Simulation summary

PBE0-D3(BJ)//ωB97X-D3(BJ) run on gas-phase electron-impact dissociative ionization WH2Cl4 + e⁻ → H⁺ + WHCl4 + 2e⁻ (remark: not checked against measurements) finished: thermochemical threshold energy at 0 K = 15.55 eV
r2SCAN-D4//ωB97X-D3(BJ) run on O2CH-loss channel giving rearranged [Pd(O2CH)]⁻ in gas-phase DEA to Pd(O2CH)2 (remark: not checked against measurements) finished: thermochemical threshold energy at 0 K = 2.03 eV
CCSD(T)//ωB97X-D3(BJ) run on CF3CCHF⁻ formation from gas-phase CF3CH=CHF by electron attachment with loss of a neutral hydrogen atom, parent molecule: (E)-1,3,3,3-tetrafluoropropene (remark: not checked against measurements) finished: thermochemical threshold energy at 0 K = 2.33 eV
B2GP-PLYP-D3(BJ)//ωB97X-D3(BJ) run on HfCl(NH2)⁻ + Cl dissociation channel of electron attachment to an isolated HfCl2(NH2) molecule (remark: not checked against measurements) finished: thermochemical threshold energy at 0 K = 4.52 eV
B2GP-PLYP-D3(BJ)//ωB97X-D3(BJ) run on gas-phase electron-impact dissociative ionization WH2F4 + e⁻ → F⁺ + WH2F3 + 2e⁻ (remark: not checked against measurements) finished: thermochemical threshold energy at 0 K = 22.23 eV
B2GP-PLYP-D3(BJ)//ωB97X-D3(BJ) run on CClI2 + Br⁻ channel of DEA to gaseous CClBrI2 (remark: not checked against measurements) finished: thermochemical threshold energy at 0 K = -1.03 eV
PBE0-D3(BJ)//ωB97X-D3(BJ) run on the gas-phase dissociative ionization e⁻ + Rh(iPr-amd) → Rh + iPr-amd⁺ (rearranged) + 2 e⁻, iPr-amd: N,N'-diisopropylacetamidinato (remark: not checked against measurements; a ground state's spin is unsure; an atom's spin-orbit lowering may be too small) finished: thermochemical threshold energy at 0 K = 8.47 eV
r2SCAN-D4//ωB97X-D3(BJ) run on gas-phase electron-impact dissociative ionization e + CHF=CF → C2F2⁺ + H + 2e, parent molecule: 1,2-difluorovinyl radical (remark: not checked against measurements) finished: thermochemical threshold energy at 0 K = 13.66 eV
r2SCAN-D4//ωB97X-D3(BJ) run on gas-phase dissociative ionization e⁻ + SiMe3(O2CH) → SiMe2(O2CH)⁺ + CH3 + 2 e⁻ (remark: not checked against measurements) finished: thermochemical threshold energy at 0 K = 9.46 eV
ωB97M-V//ωB97X-D3(BJ) run on gas-phase dissociative ionization e⁻ + Et2S → CH3CH2SCH2CH2⁺ (rearranged) + H + 2 e⁻, parent molecule: diethyl sulfide (remark: not checked against measurements) finished: thermochemical threshold energy at 0 K = 10.31 eV
r2SCAN-D4//ωB97X-D3(BJ) run on gas-phase dissociative ionization e⁻ + TiCp(NMe2)3 → TiCp(NMe2)2 + NMe2⁺ + 2 e⁻ (remark: not checked against measurements; a ground state's spin is unsure; the ion is taken intact, though it has a lower isomer) finished: thermochemical threshold energy at 0 K = 11.37 eV
ωB97M-V//ωB97X-D3(BJ) run on gas-phase dissociative electron attachment e⁻ + LaCl2(NHMe) → LaCl2⁻ + NHMe (remark: not checked against measurements) finished: thermochemical threshold energy at 0 K = 2.72 eV
B2GP-PLYP-D3(BJ)//ωB97X-D3(BJ) run on gas-phase dissociative ionization e⁻ + GaMe2(nPr) → GaMe2 + nPr⁺ (rearranged) + 2 e⁻ (remark: not checked against measurements) finished: thermochemical threshold energy at 0 K = 10.22 eV
ωB97M-V//ωB97X-D3(BJ) run on gas-phase electron-impact dissociative ionization PH2(SH) + e⁻ → H⁺ + PH(SH) + 2e⁻ (remark: not checked against measurements) finished: thermochemical threshold energy at 0 K = 16.66 eV
r2SCAN-D4//ωB97X-D3(BJ) run on electron-impact ion-pair formation from gas-phase MoO2Cl(NH2) giving MoOCl(NH2)⁺ and O⁻ (remark: not checked against measurements) finished: thermochemical threshold energy at 0 K = 13.14 eV
B2GP-PLYP-D3(BJ)//ωB97X-D3(BJ) run on dissociative (e,2e) reaction of gas-phase Al(O2CH)2 leading to neutral Al(O2CH) and structurally rearranged O2CH⁺ (remark: not checked against measurements) finished: thermochemical threshold energy at 0 K = 11.39 eV
PBE0-D3(BJ)//ωB97X-D3(BJ) run on the gas-phase dissociative electron attachment e⁻ + SiMe2(SMe) → SiMe(SMe) + CH3⁻ (remark: not checked against measurements) finished: thermochemical threshold energy at 0 K = 2.34 eV
CCSD(T)//ωB97X-D3(BJ) run on dissociative electron ionisation of an isolated TiF molecule into Ti⁺, neutral F and 2 outgoing electrons (remark: not checked against measurements) finished: thermochemical threshold energy at 0 K = 12.78 eV
PBE0-D3(BJ)//ωB97X-D3(BJ) run on gas-phase ion-pair formation e⁻ + SiEt(NMe2)3 → SiEt(NMe2)2⁺ + NMe2⁻ + e⁻ (remark: not checked against measurements) finished: thermochemical threshold energy at 0 K = 8.69 eV
r2SCAN-D4//ωB97X-D3(BJ) run on electron-impact fragmentation of AsH(CF3) gas into the positive ion AsH⁺ and the negative ion CF3⁻ (remark: not checked against measurements) finished: thermochemical threshold energy at 0 K = 10.69 eV
ωB97M-V//ωB97X-D3(BJ) run on gas-phase dissociative ionization e⁻ + InMe2(O2CH) → InMe2⁺ + O2CH + 2 e⁻ (remark: not checked against measurements) finished: thermochemical threshold energy at 0 K = 10.55 eV
r2SCAN-D4//ωB97X-D3(BJ) run on gas-phase electron-impact dissociative ionization TiOI2 + e⁻ → O⁺ + TiI2 + 2e⁻ (remark: not checked against measurements) finished: thermochemical threshold energy at 0 K = 20.48 eV
PBE0-D3(BJ)//ωB97X-D3(BJ) run on gas-phase ion-pair formation e⁻ + dmbd → CH3CCH2⁺ + CH3CCH2⁻ + e⁻, parent molecule: 2,3-dimethyl-1,3-butadiene (remark: not checked against measurements) finished: thermochemical threshold energy at 0 K = 11.53 eV
PBE0-D3(BJ)//ωB97X-D3(BJ) run on gas-phase dissociative ionization e⁻ + Zr(CF3)(OMe)3 → Zr(OMe)3 + CF3⁺ + 2 e⁻ (remark: not checked against measurements) finished: thermochemical threshold energy at 0 K = 12.16 eV
ωB97M-V//ωB97X-D3(BJ) run on gas-phase electron-impact dissociative ionization Al(SiCl3)Cl2 + e⁻ → SiCl3⁺ + AlCl2 + 2e⁻ (remark: not checked against measurements) finished: thermochemical threshold energy at 0 K = 10.81 eV
r2SCAN-D4//ωB97X-D3(BJ) run on electron-impact cracking of (CF3)2C=CH2 gas to F⁺ + CF3C(CF2)CH2 + 2e⁻, parent molecule: hexafluoroisobutene finished: thermochemical threshold energy at 0 K = 22.13 eV
PBE0-D3(BJ)//ωB97X-D3(BJ) run on gas-phase dissociative ionization e⁻ + GaMe(vinyl) → GaMe⁺ + C2H3 + 2 e⁻ (remark: not checked against measurements) finished: thermochemical threshold energy at 0 K = 9.50 eV
r2SCAN-D4//ωB97X-D3(BJ) run on the gas-phase dissociative ionization e⁻ + TiCp(OMe)2 → Ti(OMe)2⁺ + Cp + 2 e⁻ (remark: not checked against measurements) finished: thermochemical threshold energy at 0 K = 10.33 eV
ωB97M-V//ωB97X-D3(BJ) run on electron-impact ion-pair formation from gas-phase CClBrI giving CClI⁺ and Br⁻ (remark: not checked against measurements) finished: thermochemical threshold energy at 0 K = 7.67 eV
B2GP-PLYP-D3(BJ)//ωB97X-D3(BJ) run on gas-phase DI channel e⁻ + ReO2F3 → 2e⁻ + ReOF3⁺ + O (remark: not checked against measurements) finished: thermochemical threshold energy at 0 K = 15.57 eV
CCSD(T)//ωB97X-D3(BJ) run on gas-phase dissociative electron attachment e⁻ + SiF2(SMe) → SiF2 + SMe⁻ (remark: not checked against measurements) finished: thermochemical threshold energy at 0 K = -0.21 eV
B2GP-PLYP-D3(BJ)//ωB97X-D3(BJ) run on RuBr(CO)3 + Br⁻ channel of DEA to gaseous RuBr2(CO)3 (remark: not checked against measurements) finished: thermochemical threshold energy at 0 K = -0.62 eV